Calculated properties

With HSE06@PBE, we obtain for a (001) slab of SiGe (Pmma, No. 51) (11.0-Å-thick slab passivated with hydrogen) an ionization potential of 5.1 eV.

With HSE06@PBE, we obtain for a (11-20) slab of GeSiC₂ (R3m, No. 160) (4.7-Å-thick slab passivated with hydrogen) a calculated direct gap Eg,dir of 3.887 eV.

Calculations on the (100) surface of YB4 (P4/mbm) (3.5 Å film) with PET-OMat-S (machine-learned potential) yield a specific surface energy of 1.9 J m⁻².

Calculations on a (10-10) slab of cinnabar-type mercury(II) selenide (P3₁21, No. 152) (6.2 Å thick film) with r²SCAN+rVV10 yield an ionization potential of 5.7 eV. In experiments on HgSe (F-43m), the ionisation energy is 5.8 eV (photoelectric threshold).

Calculations on Sn₃Ge₈C (Pm, No. 6) with LDA yield a D(E) averaged from about 0.4 eV below to about 0.4 eV above EF of 0.151 states/eV per atom.

With r²SCAN+rVV10, we obtain for a 2D sheet of brucite-type H₂CoO₂ (number of layers: 2) a magnetic moment per atom of 0.6 μB/atom.

Calculations on a (11-20) slab of PdBeF₆ (R-3, No. 148) (7.2 Å thick film) with LDA yield a work function φ of 9.4 eV.

With PBEsol, we obtain for ZrTi3S7O (Cm) (remark: doubtful) an average electron effective mass of 1.69 m_e.

Calculations on AlCu₂Co₂ (I4/mmm, No. 139) with EAM (force field) (remark: without LO-TO splitting) yield a maximum zone-center phonon frequency (no LO-TO splitting) of 301 cm^-1.

With PBE, we obtain for the W(V) defect (next to 4 C and 2 N) in V₂CN (P4/mmm, No. 123) (site fraction 1/16) a ΔE_sub of 1.6 eV.

Calculations on a neutral P vacancy in LiFeP (P4/nmm) (24-atom cell, from the pure elements) with LDA yield a formation energy E_f of 4.7 eV.

Calculations on the neutral Tiᵢ defect in NASICON-type Ti₄CaP₆O₂₄ (supercell size: 35 atoms) with PBEsol yield a largest displacement of a host atom of 0.441 angstrom.